{"compound": "Ca2 Cu3 Nd2 O8", "space_group": "I4/mmm, tetragonal", "system": "double counting: following, kelvin: 600", "method": "PBEsol+DMFT at 600 K, paramagnetic", "remark": "4f moments left out", "largest persistent on-site moment along one axis in the paramagnetic DMFT solution [Bohr magnetons]": 0.50, "maximum instantaneous local moment along a single axis (DMFT) [Bohr magnetons]": 0.92}
{"compound": "Cu3 Ge1 O9 Si2", "space_group": "Pmma, orthorhombic", "system": "double counting: following, bands: r2scan, kelvin: 600", "method": "r²SCAN+DMFT at 600 K, paramagnetic", "largest persistent on-site moment along one axis in the paramagnetic DMFT solution [Bohr magnetons]": 0.87, "maximum instantaneous local moment along a single axis (DMFT) [Bohr magnetons]": 0.94}
{"compound": "Ni2 O6 Pb1 Sn1", "space_group": "R3, rhombohedral", "system": "double counting: following, bands: r2scan, kelvin: 600", "method": "r²SCAN+DMFT at 600 K, paramagnetic", "largest persistent on-site moment along one axis in the paramagnetic DMFT solution [Bohr magnetons]": 1.87, "maximum instantaneous local moment along a single axis (DMFT) [Bohr magnetons]": 1.91}
{"compound": "vaesite (NiS2)", "system": "double counting: fixed, kelvin: 600", "method": "PBEsol+DMFT at 600 K with a fixed double counting, paramagnetic", "largest persistent on-site moment along one axis in the paramagnetic DMFT solution [Bohr magnetons]": 0.50, "maximum instantaneous local moment along a single axis (DMFT) [Bohr magnetons]": 1.14}
{"compound": "Bi1 Cu2 F8 Na1", "space_group": "I422, tetragonal", "system": "double counting: following, bands: r2scan, kelvin: 600", "method": "r²SCAN+DMFT at 600 K, paramagnetic", "largest persistent on-site moment along one axis in the paramagnetic DMFT solution [Bohr magnetons]": 0.94, "maximum instantaneous local moment along a single axis (DMFT) [Bohr magnetons]": 0.97}
{"compound": "O4 Si1 V2", "space_group": "Pnma, orthorhombic", "system": "double counting: following, bands: r2scan, kelvin: 600", "method": "r²SCAN+DMFT at 600 K, paramagnetic", "largest persistent on-site moment along one axis in the paramagnetic DMFT solution [Bohr magnetons]": 2.95, "maximum instantaneous local moment along a single axis (DMFT) [Bohr magnetons]": 3.01}
{"compound": "Cu1 O2", "space_group": "Pbca, orthorhombic", "system": "double counting: following, bands: pbesol, kelvin: 600", "method": "PBEsol+DMFT at 600 K, paramagnetic", "largest persistent on-site moment along one axis in the paramagnetic DMFT solution [Bohr magnetons]": 0.88, "maximum instantaneous local moment along a single axis (DMFT) [Bohr magnetons]": 0.95}